Crystal & Theory & Remark & Formation energy (reference species: CH4(g), H2(g)) [eV] \\
\hline
cyclo[CH2CHCHCHCHCH] adsorbed on Ru(10-11) & RPBE//rev-vdW-DF2 & the same calculation in rev-vdW-DF2 missed its lab check & 6.25 \\